With DFT (PBEsol), we obtain for Bi3In3TeSe5 (space group Cm) a bulk modulus of 34 GPa.
Calculations on Rh2CaBaGe2 (space group P4mm) with r2SCAN-L yield a density of states within about 0.4 eV of the Fermi energy of 0.514 states/eV per atom.
Calculations on In incorporated on the Hg sublattice (site 2 of 2) in ordered Cd0.2Hg0.8Te (space group Cm) (1 in 12) with r2SCAN+rVV10+SOC (remark: doubtful) yield a ΔE_sub of 0.07 eV.
Calculations on a neutral N vacancy (next to 3 In and 1 Sc) in ScInAlN3 (space group P3m1) (48-atom cell, from the pure elements) with r2SCAN meta-GGA yield a formation energy E_f of 1.98 eV.
With r2SCAN meta-GGA, we obtain for the CoRuTa (10-10) surface (space group P63/mmc) (10.9 Å film) a γ_surf of 2.59 J m-2.
Calculations on TiNbAlN (space group P-6m2) with SevenNet-l3i5 (machine-learned potential) (remark: without LO-TO splitting) yield a highest Γ-point phonon frequency of 595 cm^-1.
Calculations on the (10-10) surface of Ag5Al (space group P-62m) (17.1 Å film) with HSEsol yield a theoretical band-gap energy of 0.00 eV.
Calculations on La incorporated on the Ba sublattice in FeZrBa2O6 (space group Fm-3m) (1 in 6) with DFT (PBEsol) yield a unit-cell edge length a of 7.958 Å, an avg. dopant–NN distance (12 neighbors) of 2.748 Å and a per-atom volume change ΔV/V0 of -0.839 %.
With PBEsol+SOC, we obtain for NiFe2W (space group I-4m2) a theoretical band-gap energy of 0.00 eV.
Calculations on the Al2Ni2Sc (100) surface (space group P4/nmm) (5.7 Å film) with vdW-DF-cx yield a density of states within about 0.2 eV of the Fermi energy of 0.778 states/eV per atom.
Calculations on the Cu7Ag (110) surface (space group P4/mmm) (3.7 Å film) with DFT (PBEsol) yield a density of states within about 0.2 eV of the Fermi energy of 0.324 states/eV per atom.
Calculations on the Cu3NiSc4 (110) surface (space group P4/mmm) (11.2 Å film) with r2SCAN meta-GGA yield a mean nearest-neighbour distance of 2.665 Å, a height difference between the highest and lowest nuclei in the film of 9.206 Å and a min. internuclear distance of 2.516 Å.